Formula, Space group, Theory, Remark, Result, experimental value
cubic InCuPtSc, "F-43m, #216", MACE-MPA-0 (machine-learned potential), -, shear modulus (Hill average) 34.31 GPa; Young's modulus (Hill average) 93.06 GPa; elastic constant C11 124.3 GPa; elastic constant C12 99.38 GPa; elastic constant C44 65.65 GPa; Poisson's ratio (Hill average) 0.356, -
tetragonal Rb2TeBr4, "I4/mmm, #139", PET-OMat-S (machine-learned potential), -, shear modulus (Hill average) 3.88 GPa; Young's modulus (Hill average) 9.99 GPa; elastic constant C11 15.82 GPa; elastic constant C12 4.32 GPa; elastic constant C13 4.15 GPa; elastic constant C33 14.15 GPa, -
triclinic GaAlP2Te6Se2, "P1, #1", PET-OMat-S (machine-learned potential), -, shear modulus (Hill average) 8.90 GPa; Young's modulus (Hill average) 21.68 GPa; highest zone-centre vibration of the computed cell 381.7 cm⁻¹; energy of mixing from AlPTe3Se and GaPTe3Se in the P1 structure 0.151 meV/atom; Poisson's ratio (Hill average) 0.217; longitudinal speed of sound in a polycrystal 2.324 km/s, -
Ti3Mo, Imma, EAM (force field), doubtful: it relaxed to a cell whose proportions differ from the given one's by over 8%, shear modulus (Hill average) 52.30 GPa; Young's modulus (Hill average) 139.1 GPa; Poisson's ratio (Hill average) 0.330; longitudinal speed of sound in a polycrystal 5.947 km/s; transverse speed of sound in a polycrystal 2.997 km/s; elastic Debye temperature 388.5 K, "Ti0.75Mo0.25 (alloy, bcc (β), Im-3m): Debye temperature 320 K (calorimetric, low-temperature specific heat)"